First-principles data

Within DFT (r2SCAN), Ti3VC3N in R3m is found to have an atomic volume of 9.6 Å^3/atom. Within DFT (r2SCAN), the (20-1) face of VW2Mo2 intermetallic in C2/m is found to have an E_vac − EF of 4.16 eV. The (110) face of K4ZnBi2 intermetallic in C222_1 was studied in r2SCAN+rVV10, where its surface energy per unit area equals 0.31 J m⁻². Within r2SCAN+rVV10, 2H-gallium monophosphide is found to have a magnetization M of 0.00 μB/atom. LiCaUF8 (lithium calcium uranium fluoride) in I-4 was studied in r2SCAN+U, where its bulk modulus K equals 48 GPa. Within r2SCAN+rVV10, the (11-20) surface of Ba3Sr3As2N2 in P63/mmc (remark: may be polar) is found to have a surface energy per unit area of 1.20 J m⁻². The (100) surface of MgCd3Se4 in P-43m was studied in DFT (r2SCAN), where its surface energy per unit area equals 0.50 J m⁻². Dy4Te3S4 in C2/m was studied in r2SCAN+D4 (remark: 4f moments left out), where its magnetization M equals 0.00 μB/atom. Within DFT (r2SCAN), the (10-11) face of GdFe4B (gadolinium iron boride) in P6/mmm is found to have a surface energy per unit area of 2.17 J m⁻². Within DFT (r2SCAN), Li4CoTeO6 in C2 (remark: the magnetic order is undecided) is found to have a magnetization M of 0.25 μB/atom. Within DFT (r2SCAN), CaAg2Te2 (calcium silver telluride) in P-3m1 is found to have an atomic volume of 27.6 Å^3/atom. Within hybrid DFT (HSE06), ordered Ba0.5Sr0.5O in R-3m is found to have a calculated Eg (direct) of 3.99 eV. Within DFT (r2SCAN), Ti4Cd3 in I4/mmm is found to have a G of 29 GPa and an E-modulus of 79 GPa. Hf2ZrGeO8 in I-42m was studied in DFT (r2SCAN), where its magnetization M equals 0.00 μB/atom. Within DFT (r2SCAN), Ba2LaTaO6 in C2/m is found to have a crystallographic density Dx of 7.08 g/cc, a decomposition energy ΔEd (compound minus competing phases) of -31 meV atom⁻¹ and an E_coh of 6.68 eV/atom. Within r2SCAN+rVV10, Ti3Mn intermetallic in Immm is found to have a crystallographic density Dx of 5.49 g/cc, a decomposition energy ΔEd (compound minus competing phases) of 1 meV atom⁻¹, an E_coh of 4.62 eV/atom and a DOS(EF) of 0.66 per eV per atom.